Simulation summary

DFT (r2SCAN) gives tetragonal copper(I) tetraiodomercurate(II) (biaxial ε_∥ = -1.2%, (100) plane) a CBM effective mass of 0.24 m_0.

SCAN gives rhombohedral Al2GaIn4P7 (space group R3m) (remark: doubtful: the cell isn't fully relaxed) a CBM effective mass of 0.14 m_0.

DFT-PBEsol gives orthorhombic SnSi3O8 (space group Immm) (biaxial ε_∥ = -3%, (001) plane) a CBM effective mass of 0.38 m_0.

DFT-PBE gives rhombohedral InScSe2Te (space group R3m) (remark: doubtful: the gap is so narrow that the bands may be inverted) a CBM effective mass of 0.42 m_0.

mBJ gives tetragonal Mg5Se4Te (space group I-4m2) a CBM effective mass of 0.28 m_0.

DFT-PBEsol gives fluorite hafnium oxide a CBM effective mass of 0.80 m_0.

DFT (r2SCAN) gives monoclinic SnGe3Si2N8 (space group Pm) a CBM effective mass of 0.31 m_0.

WC predicts that trigonal SnAlSrH (space group P3m1) has a CBM effective mass of 0.22 m_0.

DFT (LDA) gives chalcopyrite zinc silicon arsenide (space group I-42d) a CBM effective mass of 0.06 m_0.

DFT-PBE gives magnesite (magnesium carbonate) (space group R-3c) a CBM effective mass of 1.17 m_0.

DFT-PBE predicts that beta-NaFeO2-type magnesium silicon nitride (biaxial ε_∥ = -0.5%, (010) plane) has a CBM effective mass of 0.35 m_0.

DFT-PBEsol predicts that monoclinic Cd2SeTe (space group Cm) (biaxial ε_∥ = -1%, (001) plane) (remark: doubtful: the gap is so narrow that the bands may be inverted) has a CBM effective mass of 0.05 m_0.